First-principles data

We ran SCAN+rVV10 on BaAg2InSn (space group I-4m2) and found that its DOS within ~0.2 eV of E_F is 0.477 states/eV per atom.
We ran PBEsol+DMFT on CaRh3GaGe (space group P-6m2) and found that its maximum dynamically screened moment of a d shell in the paramagnetic state is 0.037 μ_B, its largest instantaneous d-electron local moment is 1.135 μ_B and its quasiparticle mass enhancement is 1.091.
We ran DFT-r2SCAN on Pt3Pd (space group Pm-3m) (remark: without LO-TO splitting) and found that its highest-frequency Γ mode without LO–TO splitting is 204 cm^-1.
We ran r²SCAN+SOC on K2AgSbO4 (space group I-4) (+2% (001) biaxial strain) and found that its volume per atom is 19 Å³/atom.
When Sc6Ir3Ni2Pd (space group Cmmm) is calculated with DFT-PBEsol, the K_0 is 148 GPa.
We ran rVV10 on Al2IClBr4 (space group P1) (remark: doubtful: it relaxed to a cell whose proportions differ from the given one's by over 8%) and found that its lowest optical-branch frequency at the BZ center (negative for an imaginary mode) is 59.84 cm^-1.
We ran DFT-HSE06 on Ca3MgC8 (space group Immm) (remark: doubtful: it includes the strain energy of another functional's geometry) and found that its excess enthalpy over a mechanical mixture of P42/mnm MgC2 and P42/mnm CaC2 is 34.13 meV/atom.
We ran DFT-r2SCAN on Li2TaNbO6 (space group Amm2) (+1% (001) biaxial strain) and found that its strain-induced change in total energy is 1.256 meV/atom and its average of the two in-plane principal stresses (tension taken as positive) is 1.436 GPa.